Crystal	Symmetry	Functional	Result	experiment
PtCdSb	F4̄3m, No. 216	r2SCAN	D_calc 10.78 g/cc; energy above the convex hull of competing phases 36 meV/atom; cohesive energy 3.51 eV per atom; density of states at the Fermi level 0.35 per eV per atom	-
Y₅Cl	P3̄m1, No. 164	r2SCAN	D_calc 4.38 g/cc; cohesive energy 4.17 eV per atom; density of states at the Fermi level 0.922 per eV per atom	-
KBiW2O8	C2/c	r2SCAN	D_calc 7.46 g/cc; energy above the convex hull of competing phases -13 meV/atom; cohesive energy 5.67 eV per atom	density 7.51 g/cm³ (single crystal, calculated from the unit cell, X-ray density)
thallium iodide (TlI)	I4/mmm, No. 139	r2SCAN+rVV10	D_calc 4.01 g/cc; energy above the convex hull of competing phases 277 meV/atom; cohesive energy 2.35 eV per atom	TlI (Cmcm): cohesive energy 2.1 eV per atom; TlI (yellow, Cmcm): density 7.09 g/cm³